## HfNi9Zn2 in P4/mmm
r²SCAN + SOC results
MAE density: 0.14 MJ/m³
MCA energy: 0.015 meV per magnetic atom
μ₀H_K: 1.5 T
hardness parameter κ: 1.77
upper bound on (BH)_max: 11 kJ/m³

## SrCo2P2N in I4/mmm
r²SCAN + SOC results
MAE density: -0.026 MJ/m³
MCA energy: -0.0064 meV per magnetic atom

## La2CrC2 in P42/mnm
r²SCAN + SOC results
MAE density: 0.41 MJ/m³
MCA energy: 0.22 meV per magnetic atom

## Ni6PdAl in P4/mmm
r²SCAN + SOC results
MAE density: -0.035 MJ/m³
MCA energy: -0.0033 meV per magnetic atom

## FePd5Te in P4/mmm
r²SCAN + SOC results
MAE density: -0.073 MJ/m³
MCA energy: -0.053 meV per magnetic atom

## Cr3SnN in P-4m2
r²SCAN + SOC results
MAE density: 0.38 MJ/m³
MCA energy: 0.055 meV per magnetic atom

## HfCo2Au in P4/mmm
r²SCAN + SOC results
MAE density: -1.20 MJ/m³
MCA energy: -0.21 meV per magnetic atom

## Ti5Te in Cmmm
r²SCAN + SOC results
MAE density: 0.013 MJ/m³
MCA energy: 0.0090 meV per magnetic atom